{"formula": "cubic rhodium metal (Rh)", "sg": "Fm-3m, cubic", "case": "open step along [11-2] on the (111) surface, not reconstructed, height of one monolayer", "xc": "GGA-PBEsol", "remark": "the same calculation in r2SCAN+rVV10 missed its lab check", "ratio of this step's formation energy per length to that of the close-packed B-type step with a triangular microfacet": 1.20, "isolated-ledge energy per unit length extrapolated from vicinal surfaces with 5.3–13.3 Å wide terraces [meV/Å]": 231.4}
{"formula": "Ru", "sg": "P63/mmc", "case": "step along [0001] on the (10-10) surface, unreconstructed, one layer high", "xc": "LDA on rescaled PBEsol geometries", "remark": "the same calculation in r2SCAN+rVV10 missed its lab check", "edge energy per length divided by that of the step parallel to [-12-10]": 2.62, "isolated-ledge energy per unit length extrapolated from vicinal surfaces with 4.0–14.8 Å wide terraces [meV/Å]": 268.0}
{"formula": "NiAl", "sg": "Pm-3m", "case": "step along [1-11] on the (110) surface, unreconstructed, one layer high", "xc": "r2SCAN+rVV10 on rescaled PBEsol geometries", "remark": "this method missed its lab check", "edge energy per length divided by that of the step parallel to [001]": 1.46, "isolated-ledge energy per unit length extrapolated from vicinal surfaces with 5.8–12.9 Å wide terraces [meV/Å]": 148.4}
{"formula": "cubic aluminum (Al)", "sg": "Fm-3m, cubic", "case": "open step along [11-2] on the (111) surface, not reconstructed, height of one monolayer", "xc": "GGA-PBEsol", "remark": "the same calculation in r2SCAN+rVV10 missed its lab check; not converged with the slab's thickness or the k-mesh", "ratio of step energies (this one's per length to that of the A step (close-packed, with a square microfacet))": 1.07}
{"formula": "cubic molybdenum (Mo)", "sg": "Im-3m, cubic", "case": "step along [001] on the (110) surface, not reconstructed, height of one monolayer", "xc": "r2SCAN+rVV10 on rescaled PBEsol geometries", "remark": "this method missed its lab check", "edge energy per length divided by that of the step parallel to [1-11]": 1.30, "isolated-ledge energy per unit length extrapolated from vicinal surfaces with 4.4–13.3 Å wide terraces [meV/Å]": 234.9}
{"formula": "scandium trialuminide (Al3Sc)", "case": "B step (close-packed, with a triangular microfacet) on the (111) surface, L12 structure, unreconstructed, one layer high", "xc": "GGA-PBEsol", "remark": "the same calculation in r2SCAN+rVV10 missed its lab check", "ratio of step energies (this one's per length to that of the A step (close-packed, with a square microfacet))": 1.24}
{"formula": "Cu", "sg": "Fm-3m", "case": "step along [010] on the (100) surface, unreconstructed, one layer high", "xc": "LDA on rescaled PBEsol geometries", "remark": "the same calculation in r2SCAN+rVV10 missed its lab check", "edge energy per length divided by that of the step parallel to [011]": 1.37, "isolated-ledge energy per unit length extrapolated from vicinal surfaces with 5.4–12.5 Å wide terraces [meV/Å]": 92.0}
{"formula": "Ir", "sg": "Fm-3m", "case": "step along [010] on the (100) surface, unreconstructed, one layer high", "xc": "LDA on rescaled PBEsol geometries", "remark": "the same calculation in r2SCAN+rVV10 missed its lab check; not converged with the slab's thickness or the k-mesh", "edge energy per length divided by that of the step parallel to [011]": 1.79}